{"formula": "the reaction Ru(PhEt)(chd)* → Ru(PhEt)* + chd* on Ru(0001) precovered with 1.3 PhEt per nm²", "case": "1.59 nm² cell, PhEt: ethylbenzene, chd: 1,3-cyclohexadiene", "xc": "harmonic transition-state theory on r2SCAN+rVV10//rev-vdW-DF2", "remark": "the same calculation in rev-vdW-DF2 missed its lab check on clean surfaces' barriers; the path may rise further; only an estimate, as no saddle converged; may be too fast, as any rise to the separated fragments isn't counted", "log10 k_fwd (s⁻¹) at 200 °C": 3.2, "log10 k_fwd (s⁻¹) at 300 °C": 4.8, "log10 k_fwd (s⁻¹) at 400 °C": 5.9}
{"formula": "cyclo[C(CHCH3)CHCHCHCH]* → cyclo[C(CHCH2)CHCHCHCH]* + H* on Ir(211)", "xc": "harmonic transition-state theory on r2SCAN+rVV10//rev-vdW-DF2", "remark": "the same calculation in rev-vdW-DF2 missed its lab check on barriers", "log10 k_fwd (s⁻¹) at 200 °C": 9.7, "log10 k_fwd (s⁻¹) at 300 °C": 10.2, "log10 k_fwd (s⁻¹) at 400 °C": 10.5, "log10(k_rev/s⁻¹) at 300 °C, per site at unit coverages": 3.6, "log10 of the probability of reaction per surface impingement from the gas at 300 °C": 0.0}
{"formula": "cyclo[CH2CH2CH2CH2CH2CH2]* → cyclo[CH2CH2CH2CH2CH2CH]* + H* on Ru/Si-terminated CsCl-type RuSi(110)", "xc": "harmonic transition-state theory on r2SCAN+rVV10//rev-vdW-DF2", "remark": "the same calculation in rev-vdW-DF2 missed its lab check on barriers", "log10 k_fwd (s⁻¹) at 200 °C": 1.7, "log10 k_fwd (s⁻¹) at 300 °C": 3.6, "log10 k_fwd (s⁻¹) at 400 °C": 4.9, "log10(k_rev/s⁻¹) at 300 °C, per site at unit coverages": 8.2, "log10 of the probability of reaction per surface impingement from the gas at 300 °C": -6.4}
{"formula": "PO* + * → O* + P* on Al/Ni-terminated NiAl(110), with * a surface site", "xc": "harmonic transition-state theory on RPBE//rev-vdW-DF2", "log10 k_fwd (s⁻¹) at 200 °C": 9.7, "log10 k_fwd (s⁻¹) at 300 °C": 10.3, "log10 k_fwd (s⁻¹) at 400 °C": 10.6, "log10(k_rev/s⁻¹) at 300 °C, per site at unit coverages": 4.4}